compound; symmetry; system; theory; result
La3B2N4; Immm; (001) surface, ending in La over 2 N; r²SCAN; average surface stress (f_xx + f_yy)/2 (positive in tension) 1.0 N/m
Au₂P₃; C2/m; (111)-oriented surface, outermost layer half a plane of Au, subsurface P; r²SCAN; displacement of surface gold atoms away from the middle of the slab -1.08 Å